Computed values

germanium-I, Co on a lattice site (Co_{Ge}), net spin 2 μB at charge -1 and 3 μB at charge -2 by DFT (r2SCAN) (remark: depends on the cell's size; the carrier changes its orbital on the way; this level is far from its measurements; such barriers missed their lab check, and real ones can be far lower) -> E_b,n (classical, CC diagram, q = -1 before capture) 0.08 eV, electron capture barrier from Marcus theory (initial charge state -1) 0.12 eV, Marcus activation energy for hole capture by the defect in charge state -2 0.85 eV
MgAl2O4 spinel (space group Fd-3m), Cu on Mg's site by DD-RSH-CAM -> nearest-neighbor Cu-O distance (charge state -1) 2.04 Å, off-center distance of the Cu dopant, charge state -1 0.01 Å
cobalt disilicide (space group Fm3̄m), Sn in an interstitial position (Snᵢ) by DFT (PBEsol) (remark: not checked against measurements; may not be converged with the cell's size) -> formation energy relative to the most stable Sn site in the extreme Co-rich limit, where a native defect has zero formation energy 3.81 eV, formation energy relative to the most stable Sn site in the extreme Si-rich limit, where a native defect has zero formation energy 3.38 eV, relative formation energy of Sn (most stable site = 0) at chemical potentials midway between the two limits 3.60 eV
amorphous InGaZnO₄ quenched at 270 K/ps, O atom (bonded to 2 In and 1 Ga; 2.75 Å from the defect) at interstitial H (charge -1; as H on metal; nearest metals Ga at 1.7 Å, In at 2.0 Å, In at 2.7 Å, Ga at 3.1 Å and Ga at 3.1 Å) by DFT (r2SCAN) (remark: not checked against measurements; a learned potential made the glass; usually not the lowest form at this charge; without the cell's charged background, about 0.2 eV higher per unit of positive charge; with the core hole its sign may differ) -> O 1s BE shift (initial state only) vs. mean O BE of the defect-free film 0.31 eV, O 1s binding energy shift in the initial-state approximation, relative to the same atom without the defect 0.05 eV